clean monoclinic HfO2(-111) surface, Cl atom (bonded to Hf of the surface) of reacted HCl (split into Cl (on Hf) and H (on O)), adsorbed at an areal density of 0.76/nm²; PBEsol ΔSCF on r²SCAN+rVV10 geometries (remark: its lab check passed, but had no case like this; other products may be lower); core-level Cl 2p3/2 binding energy (from the vacuum level of the adsorbate-free surface, calibrated to one measured line): 203.47 eV